Calculated properties

Within HISS, N_O in amorphous In-Ga-Zn-O (In:Ga:Zn = 10:1:1) (at an O site originally bonded to In at 2.09 Å, In at 2.15 Å, In at 2.26 Å, In at 2.42 Å, Fermi level at the conduction band minimum, against ½N2 and ½O2) (remark: a learned potential made the glass; not checked against measurements, and a related check on crystals missed; a single hole may be bound too weakly; one site in one model) is found to have a formation energy (charge 0) of 4.71 eV.

Within HSE06, the Ca_{Ga} defect in beta-Ga2O3 (space group #12) (on the 4i site with 6 O neighbours at a mean 2.00 Å) (remark: a lower state may be missing; the carriers may be the host's own; a charge may not be stable; the host's gap may be too narrow; not checked against measurements) is found to have a transition level above valence band (+1/0) of 0.34 eV and a transition level below conduction band (+1/0) of 3.89 eV.

SiHMe3 adsorbed on bare RuAl(110) (coverage 1.00 per nm², intact) was studied in r²SCAN+rVV10 (remark: at best metastable, as a reacted form is lower in r2SCAN+rVV10), where its shortest bond from adsorbate H to surface Ru equals 2.08 Å and its largest change in C-H bond length on adsorption equals 0.027 Å.

Within r²SCAN on HSE06 geometries, the Vac_{Ga}–H_{i} center in cubic AsGa (charge 0, spin 1, about Cs symmetry, nucleus: As with 4 Ga at 2.45 to 2.47 Å, 4.06 Å from the atom with the most spin, mean of 2 alike) (remark: the ground state is unsure) is found to have a quadrupole coupling eQVzz/h of ⁷⁵As of 13.0 MHz and a net spin on the atom (in its Voronoi cell) of 0.048 electrons.

Within RPBE//r²SCAN+rVV10, the reaction O-AlMe(OiPr)* + H → O-AlMe(OCMe2)* + H2 (hydrogen abstraction by a radical; following O-H* + AlMe2(OiPr) → O-AlMe(OiPr)* + CH4; the grafted Al is bonded to one O and one OH of the surface) on low-cristobalite SiO2(101) with 4.9 single silanol groups per square nanometre (1.63 nm² cell) (remark: not checked against measurements) is found to have an activation barrier (from the adsorbed state) of -0.02 eV, a transition-state energy (relative to the separated reactants) of 0.08 eV, a reverse barrier (from the adsorbed products) of 0.63 eV and an overall barrier (largest rise from any state to a later one, desorption included) of 0.10 eV.

Within r2SCAN, arsenic substituted for silicon at the (131) twin boundary in C54-structured TiSi2 (one solute atom per 0.73 nm², with a the shortest axis and c the longest) (remark: not checked against measurements) is found to have a Rice-Wang change in the work of separation per solute atom (negative if embrittling) (solute at its most stable site on either fracture surface) of -0.79 eV, a change in the work of separation per area (solute at its most stable site on either fracture surface) of -0.17 J/m² and a free-surface segregation energy from a substitutional site in bulk TiSi2 (negative if bound) (solute at its most stable site on either fracture surface) of -0.81 eV.

the Si-N cleavage reaction in the SiN_x wet etch by aqueous H3PO4 (model cluster Si(OH)3-NH2) (2 further explicit waters, etchant at 1 mol/L, associative path) was studied in ωB97M-V/SMD//B3LYP-D4 (remark: this method missed its lab check; the change with temperature is unreliable; ωB97M-V's Si-N barriers are far below those from measured etch rates), where its Gibbs energy barrier at 80 °C (largest rise from the reactants or any minimum reached first) equals 28.9 kJ/mol, its log10 of the Eyring rate per bond in s⁻¹ (80 °C, 1 mol/L of etchant) equals 8.6, its Gibbs energy barrier at 160 °C (largest rise from the reactants or any minimum reached first) equals 28.6 kJ/mol and its log10 of the Eyring rate per bond in s⁻¹ (160 °C, 1 mol/L of etchant) equals 9.5.

Within PBEsol + transition-state theory with r²SCAN vibrations, the Ir adatom on Ir/Si-terminated MnP-type IrSi(010) (ideal cut) (remark: the same calculation in r2SCAN missed its lab check on pure metals' adatoms; the perfect crystal would probably distort at 0 K; this ideal face wouldn't be stable in equilibrium; the crystal distorts easily, so it may depend on the cell) is found to have a log10 of the defect's own diffusion coefficient in cm²/s at 300 °C (along [100]) of -14.5.